Calculated properties

With r2SCAN, we obtain for an O atom (bonded to 4 In; 3.53 Å from the defect) at an O vacancy (charge +2; the missing O was bonded to 4 In; nearest metals In at 2.2 Å, In at 2.5 Å, In at 2.6 Å, In at 2.7 Å and In at 3.1 Å) in amorphous In-Ga-Zn oxide (In:Ga:Zn = 3:1:1) (remark: not checked against measurements; a learned potential made the glass; without the cell's charged background, about 0.2 eV higher per unit of positive charge; with the core hole its sign may differ) an O 1s binding energy shift without final-state effects, relative to the O average in the defect-free film of 0.18 eV and an initial-state contribution to the O 1s binding energy shift, referenced to the same atom with no defect present of 0.19 eV.
Calculations on the O-Si pair (O_i–Si_Hf) in HfZrO4 (Pc) (polar orthorhombic phase, Hf and Zr in alternate (001) planes, charge +2, at a 4-fold site of O, C1 symmetry, local vibrational mode: the 5th highest of 5, mainly a stretch of O-Si) with r2SCAN (remark: its lab check passed, but had no case like this; may lie within the host's longitudinal optical band) yield a harmonic vibrational frequency of 828 1/cm and an ω_harm (defect ²⁸Si → ³⁰Si) of 825 1/cm.
With r2SCAN+rVV10, we obtain for monoclinic (P21/c) HfO2 with Se on 1.56% of the anion sites (stress-free, Hf32O63Se cell) an average Bader charge of Hf of 2.71 e, an average Bader charge of O of -1.36 e and an average Bader charge of Se of -1.05 e.
With DD-PBE0 on HSE06 geometries, we obtain for the Cd-Ca pair (CdGa–CaGa) in alpha-GaN (charge +1, spin 3/2, about C1 symmetry, nucleus: Ga with 4 N at 1.92 to 1.96 Å, 1.96 Å from the atom with the most spin, the higher in isotropic coupling's size of 2 such) (remark: a state with opposed spins is lower; the ground state is unsure; the isotropic part lacks core polarization) an isotropic hyperfine parameter a(⁶⁹Ga) of -32.4 MHz and a ⁶⁹Ga anisotropic hyperfine parameter b (A∥ = a + 2b) of 0.73 MHz.